Calculated properties

compound & symmetry & case & functional & result \\
\hline
zinc-blende Ge₀.₅Si₀.₅ & No. 216 & free holes & HSE06 + spin-orbit coupling & Seebeck coefficient at 600 K (doping 1e+18 per cm³) 548 μV/K; Seebeck coefficient at 600 K (doping 1e+19 per cm³) 353 μV/K; Seebeck coefficient at 600 K (doping 1e+20 per cm³) 180 μV/K; Seebeck coefficient at 600 K (doping 1e+21 per cm³) 62 μV/K \\
monoclinic O₄Y₂Zn & No. 12 & free holes & HSE06 + spin-orbit coupling & Seebeck coefficient at 600 K (doping 1e+18 per cm³) 686 μV/K; Seebeck coefficient at 600 K (doping 1e+19 per cm³) 488 μV/K; Seebeck coefficient at 600 K (doping 1e+20 per cm³) 293 μV/K; Seebeck coefficient at 600 K (doping 1e+21 per cm³) 124 μV/K \\
SrAl2GeO6 & C2/c & electrons & HSE06 + spin-orbit coupling & Seebeck coefficient at 600 K (doping 1e+18 per cm³) -477 μV/K; Seebeck coefficient at 600 K (doping 1e+19 per cm³) -282 μV/K; Seebeck coefficient at 600 K (doping 1e+20 per cm³) -112 μV/K \\
monoclinic ordered Mg₀.₅Zn₀.₅Te & No. 8 & free holes & r²SCAN + spin-orbit coupling & Seebeck coefficient at 600 K (doping 1e+18 per cm³) 595 μV/K; Seebeck coefficient at 600 K (doping 1e+19 per cm³) 399 μV/K; Seebeck coefficient at 600 K (doping 1e+20 per cm³) 214 μV/K; Seebeck coefficient at 600 K (doping 1e+21 per cm³) 71 μV/K \\